Simulation summary

ordered Mo0.5W0.5O3 (P4mm), -1.2% isotropic strain within the (110) plane; DFT (PBE) (remark: doubtful: the cells may differ in a second way, such as a distortion that only some of them made, so their differences needn't come from the stated change); theoretical bandgap: 0.33 eV
ordered RuGe0.25Si0.75 (R3), -2.4% axial strain in the [0001] direction; DFT-LDA (remark: doubtful: the gap is so narrow that the bands may be crossed or inverted); theoretical bandgap: 0.14 eV
WReSe4 (P-6m2), at 0.5 GPa; PBE+D3(BJ); theoretical bandgap: 0.00 eV
wurtzite Si0.5Ge0.5; GW (G0W0@LDA); theoretical bandgap: 0.82 eV; vs observed: Si0.5Ge0.5 (alloy, amorphous): optical gap = 1.43 eV (film, hydrogenated a-Si,Ge:H, about 50 at.% Ge, magnetron sputtered, Tauc plot)